Calculated properties

| Formula | Space group | System | Method | Theoretical widest gap near the Fermi level [eV] | Theoretical gap between filled and empty levels [eV] |
|---|---|---|---|---|---|
| Ba2LaTaO6 | R-3 | Hf substituting for Ba, 1 in 8 | DFT-PBEsol | 3.314 | 0.253 |